Relaxed structures from a DFT study of interstitial C near the interface of nitrided SiO2 on the polar faces of 4H-SiC

They can include metastable forms and reference structures, such as a clean host or a free molecule. Learned potentials proposed many of the starting structures, and made any amorphous part.

A periodic cell (C84H3N13O62Si122, charge +1, net moment 1 μB), relaxed in r2SCAN:
284
Lattice="11.0972 0 0 -0.4268 11.089 0 -0.4669 -0.38 26.8402" pbc="T T T"
C 7.996 0.713 0.537
C 2.037 2.074 0.698
C 6.359 6.519 0.73
C 3.298 7.296 0.672
C 0.218 7.959 0.669
C 10.14 2.949 0.786
N 5.42 9.578 0.843
N 5.02 1.398 0.899
C 1.228 5.07 0.853
N 8.383 8.795 0.871
N 2.462 10.264 0.923
N 10.552 10.982 0.883
N 7.11 3.62 0.964
N 4.207 4.297 0.962
N 9.265 5.834 1.001
Si 5.048 7.857 1.234
Si 7.116 10.019 1.234
Si 1.587 0.341 1.33
Si 9.737 1.146 1.293
Si 6.695 1.916 1.334
Si 3.769 2.602 1.339
Si 2.007 8.563 1.302
Si 10.053 9.299 1.268
Si 4.156 10.778 1.321
Si 0.774 3.344 1.409
Si 8.791 4.145 1.419
Si 5.857 4.787 1.42
Si 2.958 5.525 1.408
Si 8.062 7.085 1.387
Si -0.145 6.261 1.45
C 1.588 0.4 3.223
C 9.693 1.141 3.204
C 6.724 1.87 3.23
C 3.725 2.603 3.244
C 5.022 7.77 3.153
C 2.011 8.513 3.212
C 10.13 9.247 3.186
C 7.142 10.035 3.174
C 4.163 10.759 3.208
C 0.755 3.348 3.281
C 8.846 4.098 3.292
C 5.87 4.835 3.292
C 2.896 5.571 3.282
C -0.105 6.3 3.309
C 7.997 7.064 3.27
Si 6.715 8.303 3.841
Si 3.765 9.025 3.776
Si 0.718 9.767 3.812
Si 8.849 10.494 3.835
Si 6.296 0.154 3.854
Si 3.299 0.88 3.862
Si 0.305 1.622 3.865
Si 8.42 2.363 3.877
Si 5.438 3.098 3.885
Si 2.463 3.835 3.898
Si 10.559 4.574 3.913
Si 7.57 5.336 3.911
Si 4.598 6.069 3.883
Si 1.606 6.789 3.88
Si 9.704 7.549 3.892
C 3.804 9.035 5.659
C 0.717 9.779 5.71
C 6.301 0.153 5.763
C 3.299 0.879 5.768
C 0.298 1.63 5.762
C 8.425 2.36 5.776
C 5.441 3.098 5.781
C 2.453 3.839 5.788
C 10.562 4.593 5.801
C 7.568 5.329 5.799
C 4.592 6.064 5.781
C 1.614 6.818 5.799
C 9.701 7.546 5.79
C 6.708 8.282 5.765
C 8.851 10.479 5.757
Si 2.086 8.593 6.131
Si 1.578 0.408 6.37
Si 9.695 1.114 6.388
Si 6.722 1.87 6.404
Si 3.736 2.604 6.399
Si 0.737 3.352 6.401
Si 8.844 4.091 6.4
Si 5.863 4.824 6.414
Si 2.895 5.559 6.407
Si -0.118 6.328 6.414
Si 7.989 7.052 6.413
Si 5.006 7.78 6.392
Si 10.136 9.256 6.408
Si 7.137 9.999 6.396
Si 4.172 10.75 6.37
C 2.136 9.004 7.912
C 1.536 0.467 8.263
C 9.681 1.095 8.275
C 6.716 1.863 8.3
C 3.738 2.574 8.285
C 0.716 3.358 8.289
C 8.819 4.072 8.278
C 5.852 4.81 8.311
C 2.894 5.45 8.292
C -0.17 6.276 8.304
C 7.978 7.041 8.316
C 4.96 7.758 8.308
C 10.136 9.25 8.329
C 7.112 9.984 8.299
C 4.176 10.753 8.287
C 1.874 8.009 8.733
Si 7.979 0.621 8.938
Si 5.023 1.377 8.939
Si 2.014 2.137 8.894
Si 10.084 2.829 8.876
Si 7.132 3.583 8.942
Si 1.15 5.08 8.912
Si 9.233 5.77 8.949
Si 6.275 6.534 8.949
Si 2.444 10.489 8.948
Si -0.127 -0.098 8.955
Si 4.166 4.262 8.954
Si 8.393 8.773 8.952
Si 5.402 9.479 8.957
Si 3.389 7.043 9.062
Si 0.093 7.922 9.137
C 10.075 2.825 10.728
C 7.975 0.622 10.838
C 4.982 1.351 10.835
C 2.032 2.067 10.757
C 7.127 3.582 10.838
C 1.152 5.104 10.778
C 6.266 6.532 10.849
C 8.391 8.772 10.849
C 2.4 10.224 10.833
C -0.125 -0.109 10.86
C 4.142 4.304 10.867
C 9.251 5.78 10.854
C 3.295 7.222 10.931
C 5.394 9.468 10.856
C 0.195 7.988 10.987
Si 0.716 3.327 11.18
Si 1.569 0.392 11.52
Si 9.692 1.136 11.458
Si 6.688 1.86 11.457
Si 3.695 2.583 11.481
Si 8.848 4.045 11.462
Si 5.858 4.806 11.498
Si 2.835 5.497 11.542
Si 7.977 7.036 11.462
Si 4.995 7.738 11.538
Si 1.959 8.474 11.487
Si 10.071 9.286 11.544
Si 7.099 9.993 11.474
Si 4.127 10.713 11.471
Si -0.155 6.236 11.564
C 0.719 3.318 12.904
C 6.668 1.873 13.323
C 7.986 7.049 13.324
C 9.708 1.161 13.355
C 3.676 2.596 13.386
C 8.887 4.036 13.379
C 5.894 4.821 13.41
C 4.963 7.714 13.447
C 1.956 8.477 13.375
C 10.086 9.313 13.434
C 7.092 10.001 13.36
C 4.118 10.701 13.357
C 1.579 0.404 13.502
C 2.814 5.48 13.466
C -0.146 6.226 13.496
Si 0.342 1.821 13.922
Si 8.387 2.348 13.949
Si 2.199 3.713 13.926
Si -0.39 4.359 13.949
Si 3.669 8.974 13.946
Si 6.237 0.152 13.966
Si 3.319 0.875 14.024
Si 5.409 3.117 14.011
Si 7.652 5.32 13.952
Si 9.66 7.574 13.996
Si 6.691 8.258 14.006
Si 8.781 10.551 13.983
Si 4.545 5.952 14.086
Si 1.558 6.721 14.113
Si 0.704 9.734 14.095
C 0.721 3.267 15.228
H 6.711 8.256 15.485
O 3.619 0.957 15.646
O 8.365 2.186 15.586
O 7.949 5.444 15.562
O 3.474 8.946 15.566
O 8.526 10.736 15.612
N 6.277 0.402 15.706
O 4.553 5.679 15.722
N 9.49 7.771 15.701
N 5.358 3.096 15.768
N 0.727 9.422 15.837
N 1.634 6.797 15.883
Si 7.896 0.752 16.224
Si 5.035 1.457 16.316
H 0.708 3.232 16.317
Si 2.128 8.44 16.323
Si 8.983 6.31 16.463
O 10.361 5.439 16.713
Si -0.631 8.773 16.726
Si 5.008 4.49 16.76
Si 0.612 6.252 17.2
O 6.125 5.16 17.734
O 0.03 7.681 17.742
O 7.888 0.871 17.799
O 3.905 3.929 17.847
O 8.223 6.758 17.784
O 2.593 8.432 17.844
O 9.749 9.689 17.846
O 4.887 1.511 17.929
O 1.169 5.652 18.618
Si 6.871 6.338 18.553
O 5.953 7.666 18.709
O 0.286 0.643 18.835
Si 3.989 2.592 18.777
O 2.508 1.996 18.997
Si 10.009 10.471 19.235
Si 7.613 0.382 19.308
Si 2.47 8.856 19.387
O 6.026 10.332 19.351
O 2.082 10.425 19.402
Si 1.72 0.74 19.592
O 9.004 -0.235 19.806
Si 5.535 8.827 19.765
O 7.433 5.798 19.96
Si 0.687 6.37 20.036
O 3.947 8.765 20.021
O 10.146 6.208 20.118
O 1.429 7.833 20.107
O 7.406 1.734 20.162
O 4.641 2.818 20.226
O -0.379 9.799 20.568
Si 8.812 5.517 20.763
O 8.935 3.89 20.882
O 1.403 0.862 21.19
O 6.231 8.432 21.163
Si 7.926 2.709 21.361
O 1.202 5.639 21.391
Si 5.137 2.618 21.748
Si 0.206 10.659 21.839
O 6.557 3.382 21.93
O 5.435 1.07 22.153
O 8.591 6.15 22.224
O 7.583 10.431 22.163
O 8.668 1.833 22.51
Si 6.605 9.204 22.516
O 3.986 3.123 22.749
O 10.524 0.015 22.791
O 1.268 9.892 22.798
Si 8.972 0.32 23.005
Si 1.307 5.782 22.992
O 5.306 9.805 23.261
O 2.372 6.919 23.428
Si 5.278 0.237 23.531
Si 7.738 6.619 23.491
O 7.348 8.174 23.469
O 1.835 4.377 23.561
O 6.401 5.716 23.648
O -0.084 6.142 23.724
O 3.718 0.226 23.872
Si 3.193 3.665 24.034
Si 2.039 10.352 24.153
O 8.622 0.007 24.574
O 4.602 7.318 24.721
O 6.138 0.874 24.774
O 4.211 4.681 24.779
Si 5.31 5.859 24.819
O 8.64 6.53 24.811
Si 3.002 7.522 24.778
O 2.578 9.055 24.932
O 1.508 0.128 25.123
O 2.661 2.533 25.064
Si 10.135 6.056 25.079
O -0.049 2.159 25.193
O 8.273 2.375 25.341
Si 7.602 0.873 25.499
O 9.998 4.474 25.453
Si 1.43 1.656 25.659
Si 9.741 2.916 25.801
O 2.519 6.696 26.104
O -0.28 7.152 26.106
O 6.162 5.842 26.191
H 0.803 4.697 26.603

A periodic cell (C84H3N13O62Si122), relaxed in r2SCAN:
284
Lattice="11.0972 0 0 -0.4268 11.089 0 -0.4669 -0.38 26.8402" pbc="T T T"
C 8.002 0.713 0.539
C 2.043 2.075 0.699
C 6.367 6.52 0.731
C 3.305 7.297 0.673
C 0.226 7.96 0.673
C 10.146 2.949 0.788
N 5.428 9.578 0.841
N 5.028 1.401 0.894
C 1.234 5.071 0.855
N 8.391 8.795 0.873
N 2.468 10.265 0.919
N 10.559 10.983 0.884
N 7.119 3.622 0.963
N 4.214 4.299 0.96
N 9.274 5.835 1.001
Si 5.057 7.856 1.239
Si 7.123 10.017 1.243
Si 1.594 0.341 1.339
Si 9.744 1.145 1.3
Si 6.701 1.918 1.34
Si 3.777 2.604 1.344
Si 2.014 8.564 1.308
Si 10.061 9.3 1.28
Si 4.162 10.781 1.325
Si 0.78 3.346 1.415
Si 8.799 4.147 1.427
Si 5.864 4.788 1.425
Si 2.964 5.526 1.414
Si 8.071 7.086 1.394
Si -0.136 6.263 1.46
C 5.032 7.768 3.148
C 1.594 0.401 3.224
C 9.698 1.142 3.206
C 6.731 1.871 3.231
C 3.732 2.603 3.244
C 2.022 8.513 3.208
C 10.14 9.248 3.191
C 7.15 10.036 3.177
C 4.171 10.763 3.202
C 0.76 3.35 3.282
C 8.854 4.101 3.296
C 5.878 4.835 3.292
C 2.903 5.571 3.283
C -0.095 6.303 3.313
C 8.007 7.065 3.272
Si 6.723 8.302 3.847
Si 3.777 9.026 3.775
Si 0.732 9.765 3.829
Si 8.858 10.494 3.845
Si 6.301 0.154 3.859
Si 3.305 0.879 3.867
Si 0.311 1.623 3.872
Si 8.426 2.365 3.883
Si 5.444 3.098 3.89
Si 2.469 3.834 3.902
Si 10.568 4.58 3.924
Si 7.577 5.338 3.918
Si 4.605 6.069 3.887
Si 1.618 6.794 3.895
Si 9.714 7.551 3.904
C 3.831 9.037 5.636
C 0.74 9.772 5.716
C 6.307 0.154 5.763
C 3.303 0.876 5.768
C 0.3 1.632 5.762
C 8.429 2.364 5.778
C 5.444 3.097 5.781
C 2.456 3.833 5.784
C 10.569 4.601 5.807
C 7.574 5.331 5.801
C 4.598 6.061 5.779
C 1.632 6.819 5.805
C 9.712 7.55 5.797
C 6.718 8.279 5.764
C 8.862 10.478 5.763
Si 2.134 8.591 6.181
Si 1.579 0.406 6.381
Si 9.698 1.116 6.393
Si 6.725 1.87 6.408
Si 3.738 2.598 6.404
Si 0.74 3.355 6.408
Si 8.851 4.095 6.407
Si 5.867 4.823 6.418
Si 2.901 5.55 6.412
Si -0.1 6.341 6.435
Si 7.999 7.054 6.42
Si 5.012 7.78 6.393
Si 10.159 9.257 6.425
Si 7.143 9.998 6.401
Si 4.175 10.743 6.374
C 2.129 9.008 7.92
C 1.514 0.507 8.265
C 9.671 1.102 8.277
C 6.71 1.862 8.301
C 3.738 2.564 8.285
C 0.709 3.375 8.293
C 8.82 4.079 8.282
C 5.856 4.806 8.311
C 2.904 5.412 8.284
C -0.164 6.301 8.32
C 7.979 7.043 8.319
C 4.953 7.744 8.302
C 10.143 9.257 8.344
C 7.105 9.981 8.301
C 4.16 10.748 8.284
C 1.902 8.032 8.833
Si 7.97 0.619 8.936
Si 5.012 1.362 8.934
Si 2.006 2.152 8.894
Si 10.082 2.835 8.876
Si 7.132 3.582 8.941
Si 4.168 4.249 8.949
Si 1.152 5.098 8.911
Si 6.27 6.534 8.945
Si 5.38 9.47 8.949
Si 2.391 10.477 8.916
Si -0.133 -0.087 8.955
Si 9.243 5.78 8.952
Si 3.354 7.022 9.034
Si 8.398 8.776 8.955
Si 0.145 7.952 9.174
C 10.067 2.826 10.729
C 7.964 0.62 10.838
C 4.974 1.346 10.832
C 2.022 2.076 10.758
C 7.119 3.578 10.838
C 1.144 5.109 10.782
C 6.261 6.529 10.847
C 2.379 10.239 10.822
C -0.138 -0.108 10.864
C 4.138 4.296 10.866
C 9.239 5.775 10.858
C 3.296 7.202 10.927
C 8.373 8.774 10.852
C 5.377 9.464 10.852
C 0.148 7.98 11.028
Si 0.709 3.333 11.179
Si 1.939 8.468 11.419
Si 1.56 0.393 11.512
Si 9.682 1.135 11.455
Si 6.676 1.857 11.451
Si 3.687 2.579 11.475
Si 8.839 4.043 11.459
Si 5.85 4.804 11.491
Si 2.832 5.496 11.536
Si 7.969 7.035 11.458
Si 4.98 7.73 11.527
Si 7.081 9.99 11.468
Si 4.103 10.709 11.457
Si -0.172 6.237 11.572
Si 10.051 9.284 11.553
C 0.707 3.318 12.905
C 6.656 1.871 13.321
C 7.977 7.049 13.325
C 9.695 1.161 13.357
C 3.666 2.593 13.385
C 8.877 4.035 13.38
C 5.885 4.82 13.409
C 4.955 7.712 13.443
C 1.945 8.474 13.353
C 10.07 9.318 13.445
C 7.08 10.001 13.359
C 4.104 10.699 13.35
C 1.566 0.404 13.5
C 2.806 5.475 13.467
C -0.157 6.219 13.507
Si 0.332 1.818 13.919
Si 8.375 2.348 13.945
Si 2.189 3.711 13.923
Si 7.643 5.319 13.948
Si 3.652 8.97 13.928
Si 6.221 0.148 13.957
Si 3.306 0.871 14.016
Si 5.397 3.115 14.003
Si -0.399 4.357 13.951
Si 9.653 7.574 13.991
Si 6.678 8.257 14
Si 8.768 10.551 13.984
Si 4.536 5.953 14.079
Si 1.55 6.724 14.098
Si 0.698 9.73 14.079
C 0.711 3.26 15.229
H 6.703 8.255 15.481
O 3.604 0.955 15.644
O 8.347 2.189 15.586
O 7.941 5.441 15.564
O 3.468 8.944 15.556
O 8.51 10.737 15.615
N 6.262 0.4 15.704
O 4.551 5.682 15.723
N 9.485 7.768 15.702
N 5.346 3.095 15.766
N 0.722 9.422 15.832
N 1.629 6.797 15.88
Si 7.878 0.754 16.216
Si 5.02 1.455 16.307
H 0.698 3.222 16.318
Si 2.123 8.442 16.308
Si 8.978 6.307 16.458
O 10.355 5.437 16.722
Si -0.633 8.77 16.718
Si 5.001 4.489 16.751
Si 0.608 6.254 17.191
O 6.118 5.154 17.736
O 0.025 7.681 17.743
O 7.874 0.874 17.794
O 3.901 3.932 17.849
O 8.221 6.752 17.785
O 2.586 8.446 17.835
O 9.747 9.686 17.843
O 4.875 1.508 17.924
Si 6.867 6.332 18.548
O 1.167 5.655 18.614
O 5.953 7.661 18.711
O 0.287 0.642 18.83
Si 3.986 2.593 18.771
O 2.503 2.003 19.003
Si 10.007 10.47 19.227
Si 7.61 0.383 19.3
Si 2.467 8.859 19.377
O 6.026 10.329 19.353
O 2.085 10.43 19.414
Si 1.717 0.743 19.591
O 9.004 -0.228 19.8
Si 5.533 8.824 19.762
O 7.428 5.794 19.959
Si 0.684 6.375 20.028
O 3.944 8.764 20.013
O 10.143 6.209 20.115
O 1.427 7.838 20.103
O 7.403 1.733 20.16
O 4.641 2.813 20.222
O -0.383 9.803 20.566
Si 8.81 5.516 20.759
O 8.935 3.889 20.88
O 1.391 0.869 21.188
O 6.223 8.431 21.164
Si 7.925 2.707 21.357
O 1.197 5.646 21.387
Si 5.137 2.615 21.744
Si 0.203 10.662 21.836
O 6.556 3.382 21.926
O 5.44 1.07 22.153
O 8.591 6.15 22.221
O 7.585 10.427 22.158
O 8.666 1.83 22.505
Si 6.605 9.203 22.515
O 3.986 3.12 22.744
O 10.521 0.013 22.792
O 1.27 9.899 22.792
Si 8.968 0.318 23.005
Si 1.305 5.786 22.989
O 5.311 9.808 23.264
O 2.369 6.922 23.425
Si 5.283 0.24 23.535
Si 7.741 6.616 23.491
O 7.35 8.171 23.465
O 1.839 4.379 23.551
O 6.406 5.712 23.646
O -0.084 6.14 23.726
O 3.721 0.229 23.866
Si 3.194 3.665 24.031
Si 2.041 10.356 24.15
O 8.617 0.003 24.571
O 4.605 7.317 24.702
O 6.143 0.878 24.774
O 4.214 4.681 24.77
Si 5.314 5.859 24.818
O 8.645 6.53 24.808
Si 3.005 7.523 24.776
O 2.584 9.057 24.921
O 1.511 0.132 25.117
O 2.661 2.534 25.058
Si 10.139 6.055 25.086
O -0.045 2.159 25.194
O 8.281 2.37 25.338
O 10 4.471 25.449
Si 7.606 0.872 25.508
Si 1.433 1.657 25.666
Si 9.746 2.915 25.809
O 2.529 6.698 26.1
O -0.276 7.153 26.106
O 6.164 5.847 26.187
H 0.809 4.7 26.605

A periodic cell (C84H3N13O62Si122, charge -1, net moment 1 μB), relaxed in r2SCAN:
284
Lattice="11.0972 0 0 -0.4268 11.089 0 -0.4669 -0.38 26.8402" pbc="T T T"
C 7.987 0.716 0.539
C 2.03 2.08 0.696
C 6.345 6.527 0.742
C 3.29 7.302 0.681
C 0.211 7.963 0.672
C 10.131 2.954 0.788
N 5.409 9.58 0.848
N 5.01 1.401 0.902
C 1.217 5.076 0.854
N 8.372 8.797 0.868
N 2.452 10.267 0.92
N 10.544 10.986 0.878
N 7.099 3.625 0.961
N 4.197 4.303 0.962
N 9.254 5.839 0.997
Si 7.105 10.018 1.249
Si 1.58 0.345 1.341
Si 9.731 1.148 1.304
Si 6.683 1.921 1.345
Si 5.035 7.863 1.263
Si 1.997 8.567 1.317
Si 10.043 9.302 1.279
Si 4.144 10.779 1.341
Si 3.762 2.607 1.353
Si 0.766 3.35 1.417
Si 8.78 4.152 1.428
Si 5.845 4.792 1.433
Si 2.947 5.531 1.422
Si 8.05 7.09 1.4
Si -0.155 6.267 1.461
C 1.581 0.407 3.218
C 9.685 1.145 3.204
C 6.714 1.873 3.232
C 3.716 2.608 3.248
C 5.005 7.779 3.17
C 1.997 8.517 3.21
C 10.119 9.251 3.181
C 7.132 10.039 3.177
C 4.151 10.76 3.217
C 0.748 3.353 3.279
C 8.835 4.102 3.292
C 5.859 4.842 3.297
C 2.885 5.578 3.286
C -0.117 6.304 3.309
C 7.984 7.069 3.274
Si 3.737 9.029 3.817
Si 0.709 9.773 3.827
Si 8.841 10.496 3.844
Si 6.284 0.156 3.867
Si 3.29 0.884 3.877
Si 0.3 1.625 3.874
Si 8.412 2.366 3.886
Si 5.429 3.103 3.897
Si 2.455 3.842 3.911
Si 10.55 4.577 3.92
Si 7.56 5.341 3.923
Si 4.585 6.077 3.902
Si 1.594 6.8 3.903
Si 9.693 7.554 3.902
Si 6.7 8.307 3.86
C 3.757 9.034 5.69
C 0.702 9.788 5.692
C 6.293 0.155 5.762
C 3.294 0.884 5.771
C 0.294 1.634 5.76
C 8.419 2.36 5.775
C 5.436 3.103 5.785
C 2.447 3.845 5.79
C 10.55 4.587 5.794
C 7.56 5.332 5.802
C 4.581 6.071 5.79
C 1.592 6.812 5.8
C 9.689 7.549 5.788
C 6.69 8.286 5.773
C 8.842 10.482 5.755
Si 2.026 8.591 6.26
Si 1.573 0.401 6.38
Si 9.694 1.114 6.394
Si 6.717 1.871 6.413
Si 3.729 2.607 6.411
Si 0.733 3.355 6.411
Si 8.837 4.09 6.408
Si 5.853 4.832 6.428
Si 2.881 5.572 6.426
Si -0.132 6.321 6.421
Si 7.979 7.058 6.424
Si 4.976 7.793 6.422
Si 10.139 9.261 6.416
Si 7.131 10.003 6.406
Si 4.163 10.747 6.393
C 2.111 8.971 7.988
C 1.551 0.476 8.258
C 9.693 1.094 8.274
C 6.729 1.877 8.302
C 3.745 2.587 8.287
C 0.722 3.369 8.291
C 8.816 4.068 8.279
C 5.853 4.819 8.318
C 2.896 5.476 8.292
C -0.196 6.256 8.284
C 7.974 7.043 8.318
C 4.951 7.767 8.326
C 10.15 9.239 8.323
C 7.123 9.987 8.301
C 4.218 10.792 8.289
Si -0.101 -0.11 8.947
Si 7.989 0.624 8.937
Si 5.038 1.388 8.94
Si 2.019 2.137 8.891
Si 10.094 2.831 8.874
Si 7.136 3.589 8.943
Si 1.155 5.11 8.912
Si 9.236 5.767 8.942
Si 2.481 10.459 8.901
Si 4.157 4.282 8.955
Si 6.267 6.549 8.957
Si 8.411 8.774 8.951
Si 5.403 9.489 8.96
Si 3.349 7.078 9.117
Si 0.143 7.882 9.112
C 1.906 8.111 9.122
C 10.086 2.825 10.727
C 7.985 0.622 10.837
C 5.005 1.357 10.835
C 2.037 2.082 10.753
C 7.137 3.58 10.839
C 1.165 5.112 10.783
C 9.256 5.766 10.85
C 8.388 8.776 10.847
C 2.435 10.297 10.813
C -0.111 -0.114 10.855
C 4.155 4.288 10.869
C 6.293 6.527 10.855
C 5.399 9.466 10.863
C 3.383 7.147 10.996
C 0.13 7.962 10.995
Si 0.729 3.338 11.175
Si 1.979 8.461 11.155
Si 9.709 1.13 11.447
Si 1.593 0.393 11.503
Si 6.699 1.861 11.451
Si 3.707 2.576 11.471
Si 8.857 4.043 11.454
Si 5.865 4.806 11.491
Si 7.995 7.033 11.453
Si 10.076 9.274 11.536
Si 7.1 9.99 11.468
Si 4.129 10.721 11.463
Si 2.861 5.487 11.56
Si -0.154 6.24 11.56
Si 5.02 7.721 11.558
C 0.728 3.316 12.903
C 6.678 1.87 13.323
C 7.999 7.049 13.324
C 1.96 8.47 13.315
C 9.716 1.159 13.351
C 3.684 2.589 13.385
C 8.895 4.034 13.376
C 5.902 4.819 13.411
C 10.09 9.314 13.432
C 7.104 10.002 13.361
C 4.128 10.699 13.354
C 1.586 0.401 13.493
C 2.823 5.464 13.485
C -0.139 6.216 13.5
C 4.987 7.717 13.467
Si 0.354 1.813 13.912
Si 8.398 2.347 13.938
Si 2.206 3.709 13.929
Si -0.379 4.357 13.943
Si 7.662 5.319 13.941
Si 3.65 8.962 13.905
Si 6.24 0.143 13.955
Si 3.324 0.865 14.01
Si 5.414 3.114 13.998
Si 9.677 7.572 13.979
Si 6.705 8.26 14.01
Si 0.732 9.711 14.046
Si 8.795 10.549 13.975
Si 4.553 5.957 14.082
Si 1.572 6.745 14.069
C 0.723 3.252 15.227
H 6.757 8.264 15.491
O 3.487 8.949 15.546
O 3.622 0.954 15.644
O 8.371 2.19 15.582
O 7.955 5.441 15.562
O 8.536 10.739 15.612
N 6.284 0.4 15.706
O 4.575 5.685 15.729
N 9.505 7.766 15.695
N 5.364 3.092 15.767
N 0.735 9.428 15.822
N 1.639 6.799 15.87
Si 7.902 0.755 16.206
Si 5.038 1.452 16.3
H 0.705 3.213 16.316
Si 2.136 8.445 16.281
Si 8.995 6.309 16.448
Si 5.016 4.486 16.745
O 10.367 5.437 16.725
Si -0.612 8.771 16.704
Si 0.623 6.26 17.177
O 6.13 5.145 17.744
O 0.034 7.682 17.742
O 7.9 0.878 17.788
O 3.912 3.932 17.846
O 8.234 6.75 17.779
O 2.592 8.45 17.819
O 9.761 9.683 17.838
O 4.888 1.505 17.922
Si 6.879 6.333 18.535
O 1.173 5.658 18.611
O 5.963 7.665 18.699
O 0.285 0.648 18.833
Si 3.993 2.59 18.759
O 2.509 2.002 18.996
Si 10.011 10.467 19.219
Si 7.621 0.384 19.286
O 6.032 10.334 19.339
Si 2.471 8.861 19.355
O 2.085 10.432 19.405
Si 1.72 0.744 19.583
Si 5.537 8.828 19.743
O 9.007 -0.237 19.798
O 7.431 5.807 19.957
Si 0.687 6.384 20.015
O 3.949 8.769 19.996
O 10.145 6.217 20.117
O 1.436 7.844 20.096
O 7.41 1.731 20.155
O 4.638 2.81 20.219
O -0.38 9.804 20.563
Si 8.811 5.522 20.754
O 8.933 3.893 20.873
O 1.398 0.87 21.183
O 6.223 8.44 21.151
Si 7.925 2.709 21.349
O 1.195 5.658 21.382
Si 5.134 2.617 21.739
Si 0.203 10.667 21.831
O 6.554 3.383 21.918
O 5.438 1.072 22.15
O 8.585 6.143 22.222
O 7.583 10.432 22.158
O 8.663 1.836 22.502
Si 6.6 9.206 22.504
O 3.987 3.123 22.743
O 10.518 0.021 22.783
O 1.263 9.903 22.793
Si 8.966 0.324 23.004
Si 1.295 5.792 22.984
O 5.305 9.809 23.254
O 2.35 6.932 23.429
Si 5.279 0.241 23.53
O 1.836 4.384 23.538
Si 7.734 6.616 23.488
O 7.342 8.17 23.453
O 6.4 5.713 23.652
O -0.095 6.135 23.722
O 3.717 0.232 23.861
Si 3.188 3.67 24.026
Si 2.035 10.363 24.15
O 8.614 0.008 24.57
O 4.593 7.324 24.679
O 6.138 0.876 24.769
O 4.205 4.686 24.766
Si 5.301 5.868 24.818
O 8.638 6.54 24.806
Si 2.995 7.53 24.777
O 2.576 9.065 24.922
O 2.649 2.54 25.049
O 1.503 0.141 25.111
Si 10.13 6.057 25.086
O -0.056 2.166 25.192
O 8.271 2.371 25.335
O 9.983 4.474 25.444
Si 7.598 0.871 25.512
Si 1.423 1.665 25.668
Si 9.734 2.917 25.812
O 2.531 6.704 26.102
O -0.282 7.155 26.102
O 6.139 5.868 26.192
H 0.798 4.704 26.604
